DFT results

RuCu3 [R-3m] by DFT (PBE) -> density of states within about 0.2 eV of the Fermi level 0.767 states/eV per atom, mean Fermi velocity 4.305 10⁵ m/s
monoclinic copper chromium vanadium oxide (CuCrV₂O₆) [C2] by PBE+U -> formation energy -2.10 eV/atom
orthorhombic scandium platinum silicide (Sc₂Pt₃Si₂) [Pbam], +1.5% equibiaxial strain in (010) by DFT (PBE) -> calculated band gap 0.00 eV
orthorhombic Ta₁₀Ge₃Si₃ [Fmm2], +1.6% uniaxial strain parallel to [100] by DFT (PBE) -> lattice constant a 9.499 Å, lattice constant b 11.98 Å, lattice constant c 9.314 Å, density 13.23 g/cm³, mean distance to the nearest neighbour 2.620 Å, shortest distance from Ge to its first shell of neighbours 2.495 Å
AlPb2NbO6 [Pmm2] by SevenNet-l3i5 (machine-learned potential) (remark: without LO-TO splitting) -> highest zone-center phonon 678 cm-1
hexagonal CoAg intermetallic [P6̄m2], -3.6% uniaxial strain parallel to [112̄0] by DFT-LDA -> magnetic moment 0.80 μB/atom
Sn5SSe4 [R-3m], +1% biaxial strain in the (0001) plane by DFT (PBEsol) -> energy relative to the unstrained cell 1.195 meV/atom, mean in-plane stress, positive in tension 0.765 GPa
monoclinic cadmium metavanadate (CdV₂O₆) [C2/m], in the ZnV₂O₆ lattice by LAK (remark: doubtful) -> hole mass (harmonic mean over directions) 2.503 m_e
trigonal InGa₃TeSe₃ [P3m1], at 3 gigapascals by PBE+D3(BJ) -> calculated band gap 0.00 eV
tetragonal hafnium niobium oxide (Hf₃NbO₈) [P4/mmm] by DFT (PBEsol) (remark: doubtful) -> density of states within about 0.4 eV of the Fermi level 0.307 states/eV per atom
TiSiC2 [R3m] by DFT (PBE) (remark: doubtful) -> electron effective mass 0.77 m_e
CoNi2Al3 [P4/mmm], +2% biaxial strain in the (001) plane, other dimensions held by DFT (PBEsol) -> mean distance to the nearest neighbour 2.501 Å, shortest distance from Al to its first shell of neighbours 2.484 Å, longest distance from Al to its first shell of neighbours 2.914 Å
tetragonal cadmium tin zinc oxide (CdSnZnO₃) [P4mm] by DFT-LDA -> formation energy -1.34 eV/atom
monoclinic GeSi₂ [Cm], -1% uniaxial strain parallel to [100] by PET-MAD-S 1.6 (machine-learned potential) -> volume 20.9 Å³/atom
orthorhombic ruthenium iridium oxide (RuIrO₄) [Cmmm], -0.75% equibiaxial strain in (100) by MACE-MPA-0 (machine-learned potential) -> volume 10.9 Å³/atom
rhombohedral InGaPSb [R3m], +0.75% equibiaxial strain in (0001) by DFT (PBEsol) -> volume 27.2 Å³/atom